At the r2SCAN+rVV10 level, the reaction H2S(g) → SH* + H* (dissociative adsorption) at two neighbouring rebonded atoms at a step's foot (bare Si and bare Si) on otherwise H-covered Si(001)-2×1 with rebonded SB steps (4.73 nm² cell) shows a new S-Si bond length in the product of 2.16 angstrom and a new H-Si bond length in the product of 1.49 angstrom.

At the r2SCAN+rVV10 level, the reaction Si-H* + BuSH → Si-SBu* + H2 (BuSH = butanethiol) on hydrogen-passivated Si₀.₅Ge₀.₅(100)-(2×1) surface with a single H on every dimer atom (1.22 nm² of surface per supercell) (remark: one random arrangement of the alloy) shows a newly formed S-Si bond length in the product of 2.13 angstrom.